Within GGA-PBEsol, RuCoSi (P4/nmm) is found to have a cell parameter a of 3.509 Å, a lattice parameter c of 5.806 Å, a crystal density of 8.740 g/cm³, an average nearest-neighbor distance ⟨dNN⟩ of 2.312 Å, a d_min(Co–first shell) of 2.297 Å and a first-shell Co bond distance (max.) of 2.647 Å.
Cu3Sn4GeO8 (Pm) (at 3 GPa) was studied in HSE, where its largest single-site spin moment (m_max) equals 0.574 μB.
CuIn5 (P4/mmm) was studied in r2SCAN+D3(BJ)-ATM, where its average volume per atom equals 22.7 Å3/atom.
Within r²SCAN, LuBiH2O2S2 (Pm) is found to have a calculated VBM–CBM gap of 2.55 eV.
AgCuIn2S4 (I-42m) (+1.12% [001]/[110] shear strain) was studied in GGA-PBEsol, where its strain energy equals 0.253 meV per atom and its stress in shear equals 0.326 GPa.
Within PBEsol+DMFT, Hf2VS2Se4 (P-3m1) (uniaxial ε_[0001] = +1.6%, ε⊥ = 0) is found to have a largest long-lived d-shell local moment in the paramagnetic state of 0.997 μB, a largest unscreened (instantaneous) d-shell local moment of 1.992 μB and a ratio of the quasiparticle effective mass to the band mass of 1.972.
PdCu4 (Immm) was studied in HSE, where its calculated VBM–CBM gap equals 0.00 eV.
ZnPb2SnTe4 (P2/m) was studied in MACE-MPA-0 (machine-learned potential), where its average volume per atom equals 31.7 Å3/atom.
Within MACE-MPA-0 (machine-learned potential), SrCrMoO6 (Cm) is found to have an average volume per atom of 17.6 Å3/atom.
FeNiF6 (R-3) (fixed FePdF6 cell) was studied in r²SCAN, where its largest single-site spin moment (m_max) equals 3.969 μB.
Within GGA-PBEsol, Al7PAs6 (R3m) (biaxially strained by +1% in the (0001) plane) is found to have a CBM effective mass of 0.32 m0.
Within DFT-LDA, Co3CuSe4S4 (C2/m) (+1.5% shear strain between [010] and [100]) is found to have a density of states within about 0.4 eV of the Fermi energy of 0.651 states/eV per atom.